Calculated properties

* cubic diamond (C), Si–H defect pair (Si(C)–H(i)), charge +1, C1 symmetry: DFT-r2SCAN average distance between the defect H and its 2 neighbouring C atoms in a supercell of 96 lattice sites sampled at a single k-point 1.135 Å, total spin magnetic moment 0 Bohr magnetons